Ni2ZrSb in P63/mmc, neutral Sb vacancy, Sb-rich by r²SCAN (remark: ends as Ni on Sb's site, 4.1 Å from a vacancy of Ni) => defect formation energy 2.24 eV
Na2ZnGeO4 in Pc by r²SCAN => rms displacement of Na along the a axis at 298 K 0.129 Å, Na rms displacement from equilibrium along b, ⟨u_b²⟩^(1/2), at 298 K 0.122 Å, r.m.s. amplitude of thermal vibration of Na along the c-axis at T = 298 K 0.114 Å, rms displacement of Zn along the a axis at 298 K 0.093 Å, Zn rms displacement from equilibrium along b, ⟨u_b²⟩^(1/2), at 298 K 0.092 Å, r.m.s. amplitude of thermal vibration of Zn along the c-axis at T = 298 K 0.092 Å